DFT results

- bare (111)-oriented copper surface, surface Cu atom (bonded to H and 9 Cu; level with the adsorbate-free surface's top heavy atom; one of 2 alike) beside the adsorbed product of the step N2H4 → NHNH2* + H* (N2H4 dissociates at a bond to H), at a coverage of 1.14/nm²: r2SCAN ΔSCF on r2SCAN+rVV10 geometries (remark: the product may have lower forms) binding energy of the Cu 2p3/2 photoemission line (zero at the Fermi level, calibrated using one measured line) 932.75 eV, copper 2p3/2 core-electron binding energy shift (ΔCEBE) from the same level in the substrate -0.06 eV, initial-state part of BE(Cu 2p3/2) − BE(substrate Cu 2p3/2) -0.12 eV, final-state component of the Cu 2p3/2 CLS (referenced to the substrate line) 0.06 eV